Simulation summary

Within r²SCAN with semicore states, a Zn atom (bonded to 4 O at 1.93 to 2.09 Å) in a-InGaZnO₄ at a low density of 5.53 g/cm³ (undefected host, quenched structure no. 8) (remark: such values missed their lab check; a learned potential made the glass) is found to have a ⁶⁷Zn quadrupolar coupling constant C_Q of 29.9 MHz.